Task: estimate the DFT (PBEsol) result for Ta2NbVN4 (P-6m2).
Answer: calculated HOMO-LUMO gap 0.000 eV